First-principles data

Compound & Space group & System & Functional & Remark & Result \\
\hline
tetragonal gallium aluminum nitride (Ga₄AlN₅) & I4̄, tetragonal & (100) surface, 3.5 Å film & DFT-PBE & doubtful: it includes the strain energy of another functional's geometry & surface energy γ 2.69 J m⁻² \\
Z-phase CrNNb & - & neutral antisite Cr on the Nb sublattice, 24-atom cell, from the pure elements & PET-OMat-S (machine-learned potential) & - & defect formation enthalpy ΔH_f 1.50 eV \\
alpha-cristobalite-like carbon dioxide & - & - & hybrid DFT (HSE06) & - & computed direct band gap 9.077 eV \\
AlIn5N6 & P31m & (10-10) surface, 5.3 Å film & HSE06@PBE & - & valence band maximum below the vacuum level 5.83 eV \\
rhombohedral chromium iron oxide (CrFeO₃) & R32, rhombohedral & Mn at the Cr position, 1 in 8 & DFT-PBEsol & - & length of lattice vector a 4.936 Å; lattice parameter c 13.51 Å; ⟨d_NN⟩ (dopant site, 6-fold coordination) 1.952 Å; change in average atomic volume -0.131 % \\
PbSnSe2Te & R3m & sheet, 1 layer & optB86b-vdW & doubtful & electron work function 5.99 eV \\
L12 Fe₃Ni & - & (111) surface, 8.3 Å film & DFT-PBE & - & surface energy γ 2.09 J m⁻² \\
rhombohedral GeSeSnTe & R3m, rhombohedral & - & rev-vdW-DF2 & - & effective mass of electrons 0.28 m_e \\